We ran r2SCAN on a Zn atom (bonded to 4 O; 2.83 Å from the defect) at an O vacancy (charge 0; the missing O was bonded to 1 In and 3 Zn; nearest metals Zn at 1.6 Å, In at 1.6 Å, Zn at 2.2 Å, Zn at 2.8 Å and In at 3.3 Å) in amorphous In-Zn mixed oxide with a molar In-to-Zn ratio of 1:2 (remark: such values missed their lab check; a learned potential made the glass; it may ionize in a larger cell) and found that its quadrupole coupling C_Q of ⁶⁷Zn is 25.9 MHz and its field-gradient asymmetry η is 0.49.